r2SCAN+SOC run on LaAgCu (C2/m), (110) surface, 7.7 Å film finished: computed bandgap energy = 0.00 eV
PBEsol run on UIrSi3 (I4mm), Pt substituting for Ir, 1 in 5 finished: ΔE_sub = 0.27 eV